Simulation summary

Within DFT-HSE06, O_i point defect near the interface of a-SiO2 on a-InGaZnO4 (1.7 Å into the amorphous InGaZnO4 from interface 2, bonded to 1 O at charge +2, bonded to 1 Ga + 1 In + 1 Zn at charge -2) (remark: one site in one model; the glass itself may hold the carrier; not converged with the cell's size; this method missed its lab check) is found to have a trap energy E_T − E_V for the +2/+1 transition, with respect to the a-InGaZnO4 valence band of 0.35 eV, a trap depth below the conduction band of amorphous InGaZnO4, +2/+1 transition of 2.28 eV, a trap energy E_T − E_V for the +2/+1 transition, with respect to the a-SiO2 valence band of 1.51 eV, a trap depth below the conduction band of amorphous SiO2, +2/+1 transition of 5.96 eV, a trap energy E_T − E_V for the 0/-2 transition, with respect to the a-InGaZnO4 valence band of 2.09 eV and a trap depth below the conduction band of amorphous InGaZnO4, 0/-2 transition of 0.54 eV.
H_i point defect near the interface of a-Al2O3 on a-InGaZnO4 (host a-Al2O3, depth from interface 2: 5.2 Å, bonded neighbors: 1 O at q = +1, 3 Al at q = -1) was studied in TASK (remark: one site in one model; one charge is only metastable; the same calculation in HSE06 missed its lab check), where its trap energy E_T − E_V for the +1/0 transition, with respect to the a-InGaZnO4 valence band equals 4.77 eV.